First-principles data

Calculations on an O atom (bonded to 2 In, 1 Ga and 1 Zn; 3.31 Å from the defect) at an O vacancy holding two H (charge 0; as two H on metals; the missing O was bonded to 1 In, 1 Ga and 1 Zn; nearest metals Ga at 1.8 Å, Zn at 2.2 Å, In at 2.3 Å, Zn at 2.8 Å and Ga at 3.6 Å) in amorphous InGaZnO4 with r2SCAN (remark: not checked against measurements; a learned potential made the glass; includes a lasting rearrangement of the glass; with the core hole its sign may differ) yield an initial-state O 1s core-level binding energy shift relative to the O average in the defect-free film of 0.17 eV and an initial-state ΔBE(O 1s) vs. the same atom without the defect of -0.08 eV.